First-principles data

## quartz (SiO₂) [P3₂21], V(Si)–Ge(Si) center, lowest-energy structure taken separately for each charge
DD-r2SCAN results
remark: depends on the cell's size; not checked against measurements
V_rel (q = 0): -5.2 Å³
rate of change of formation energy with (001) in-plane biaxial tensile strain at charge 0: -92 meV/%
dE_f/dε for uniaxial stress ∥ [100] (ε > 0 in tension, q = 0, min. over orientations): -100 meV/%
maximum ∂E_form/∂ε over orientations, uniaxial tension along [100] with lateral relaxation, charge state 0: 43 meV/%

## hexagonal La₂O₃, Ge(La), charge -2, spin 1/2, about C1 symmetry, nucleus: O with 5 La at 2.39 to 2.81 Å, 3.43 Å from the atom with the most spin
r2SCAN on HSE06 geometries results
remark: this charge is never the stable one; in a test radical the isotropic part was over 25% off the all-electron value
a_iso(¹⁷O): -10.7 MHz
anisotropic ¹⁷O hyperfine coupling constant b (A∥ = a + 2b): -2.73 MHz

## CuCl(110) surface, reaction Cu(CF3COO)* → Cu vacancy + Cu(CF3COO)(g) at a top Cu atom (originally bonded to 3 Cl), simulation cell with a 1.60 nm² cross-section parallel to the surface
r2SCAN+rVV10 results
remark: not checked against measurements; the whole slab distorted, so it may not be the real surface
energy required for desorption of the etch product: 3.19 eV

## amorphous In-Ga-Zn oxide (In:Ga:Zn = 1:2:1), O atom (bonded to 1 In, 1 Ga and 1 Zn; 2.70 Å from the defect) at interstitial H (charge -1; as a hydroxyl; nearest metals Ga at 2.4 Å, Ga at 2.5 Å, In at 3.1 Å, Ga at 3.3 Å and Ga at 3.3 Å)
HSE06 on r2SCAN geometries results
remark: such values missed their lab check; a learned potential made the glass; metals trap two of the electrons, and in HSE06 such forms are almost never as stable as charge +1; includes a lasting rearrangement of the glass
¹⁷O quadrupole coupling C_Q (eQV_zz/h): 4.70 MHz

## dissociation step SiH₃CH₃(ad) → CH₃(ad) + SiH₃(ad) on Co/Si-terminated CoSi(100) precovered with 13.7 × 10¹⁴ Si atoms/cm², 1.17 nm² of surface per periodic cell
harmonic transition-state theory on r2SCAN+rVV10//rev-vdW-DF2 results
remark: the same calculation in rev-vdW-DF2 missed its lab check on clean surfaces' barriers; the slab's lower magnetic state isn't used
200 °C forward rate constant, log10(k/s⁻¹): -6.8
300 °C forward rate constant, log10(k/s⁻¹): -3.7
400 °C forward rate constant, log10(k/s⁻¹): -1.5
base-10 logarithm of the per-site reverse rate constant in s⁻¹ at 300 °C and unit coverages: -12.9
log₁₀ of the surface reaction probability per collision from the gas phase at 300 °C: -15.7

## reconstructed amorphous Al₂O₃ with F, recoil ejection of F from the surface, F recoil perpendicular to and away from the surface, outermost site, 1 F–Al surface bond, cell area 1.11 nm², 0 K
HSE06 on r2SCAN geometries results
remark: not checked against measurements; a learned potential made the glass
unrelaxed binding energy of F (cost of removal as a neutral atom, all atoms fixed): 6.87 eV

## amorphous In-Ga-Zn-O (In:Ga:Zn = 1:4:1), O atom (bonded to 1 In, 1 Ga and 1 Zn; 2.71 Å from the defect) at an O vacancy holding one H (charge -1; as H on metal; the missing O was bonded to 2 Ga and 1 Zn; nearest metals Ga at 1.5 Å, Ga at 1.5 Å, Zn at 2.1 Å, Zn at 3.5 Å and Zn at 3.6 Å)
HSE06 on r2SCAN geometries results
remark: such values missed their lab check; a learned potential made the glass; metals trap two of the electrons, and in HSE06 such forms are almost never as stable as charge +1
¹⁷O quadrupole coupling C_Q (eQV_zz/h): -5.33 MHz

## atomic H adsorbed on Si-terminated PtSi(011) (axes b < a < c) precovered with 15.8 Si per nm², 1.58 nm² cell
r2SCAN+rVV10//rev-vdW-DF2 results
remark: the same calculation in rev-vdW-DF2 missed its lab check on clean surfaces; the surface itself rearranges; the layer rearranges into a lower form than its reference; an adsorbed state may be short-lived; the search may have missed a lower arrangement of the layer
ΔE_f (vs. H₂(g)): -0.64 eV
coverage-induced change in adsorption energy from the clean surface (positive if weaker): 0.18 eV

## C-type Y₂O₃, Ge(Y), Y site with O coordination number 6 and average bond distance 2.28 Å, supercell moment 0 μB for charge +1, 1 μB for charge 0
HISS results
remark: one charge is never the lowest (negative U); one vibration describes it poorly; from an extrapolated curve; such values missed their lab check
Huang-Rhys parameter for charge state 0, from the relaxed geometry of charge state +1: 69

## hydroxylated monoclinic HfO₂ (1̄11) facet with 2.3 terminal OH and 2.3 μ-OH groups per nm², surface Hf atom (bonded to 6 O, and to O of the adsorbate; 1.5 Å below the adsorbate-free surface's top heavy atom) beside the adsorbed product of the step O-ZnEt* + H2O → O-Zn(OH)* + C2H6 (earlier: ZnEt2 binds at O-H and loses Et as C2H6), adsorbate coverage of 0.76 per nm²
HSE06 ΔSCF on r2SCAN+rVV10 geometries results
remark: its lab check passed, but had no case like this; its calibration, in a metal, may not carry over; the product may have lower forms; less sure for a transition metal in a compound
BE(Hf 4f7/2) relative to E_vac of the surface prior to adsorption (single-line experimental calibration): 21.45 eV

## tetragonal IrO₂ [P4₂/mnm], Crᵢ
PBEsol on r2SCAN geometries results
remark: not checked against measurements
dissolution energy of Cr, referenced to bulk Cr: 1.28 eV

## amorphous In-Zn mixed oxide with a molar In-to-Zn ratio of 5:1, In atom (bonded to 6 O; 3.15 Å from the defect) at an O vacancy holding two H (charge +2; as one H on metal and a hydroxyl; the missing O was bonded to 3 In; nearest metals In at 1.9 Å, In at 2.2 Å, In at 2.7 Å, In at 3.1 Å and In at 3.3 Å)
HSE06 on r2SCAN geometries results
remark: such values missed their lab check, which had only other elements; a learned potential made the glass
¹¹⁵In quadrupolar coupling constant C_Q: 96 MHz